Simulation summary

We ran r2SCAN with HSE06 band edges on an Ag$_{Ga}$ center in α-Ga$_{2}$O$_{3}$ (No. 167) and found that its zero phonon line (hole capture at charge -1) is 2.78 eV, its relaxation energy (hole capture at charge -1) is 0.92 eV, its mean phonon energy (hole capture at charge -1) is 56 meV, its lower bound on the Huang Rhys factor (hole capture at charge -1) is 16.4, its classical barrier to nonradiative capture (hole capture at charge -1) is 0.94 eV and its emission width at 300 K (hole capture at charge -1) is 0.60 eV. We ran DFT-HSE06 on W on Cd's site in wurtzite CdS (P63mc) and found that its zero phonon line (hole capture at charge +1) is 1.78 eV, its relaxation energy (hole capture at charge +1) is 0.48 eV, its mean phonon energy (hole capture at charge +1) is 35 meV, its lower bound on the Huang Rhys factor (hole capture at charge +1) is 13.7, its classical barrier to nonradiative capture (hole capture at charge +1) is 0.89 eV and its emission peak if radiative (hole capture at charge +1) is 1.30 eV.